dangling bond on oxygen bridging two hafnium atoms, with hydrogen introduced, near the interface of an amorphous HfO<sub>2</sub> film on a single layer of WS<sub>2</sub>, 1.5 Å deep in a-HfO<sub>2</sub>, measured from interface 2 by HISS (remark: one site in one model; shallow levels aren't counted; a lower structure may be missing) -> lowest-energy charge state throughout the monolayer WS<sub>2</sub> gap 0.00 e